Calculated properties

InGaZnO4 in the amorphous phase, In atom (bonded to 6 O at 2.12 to 2.42 Å), no defects, quench #3
functional: HSE06 on r2SCAN geometries
remark: such values missed their lab check, which had only other elements; a learned potential made the glass
¹¹⁵In nuclear quadrupole coupling constant (C_Q): 97 MHz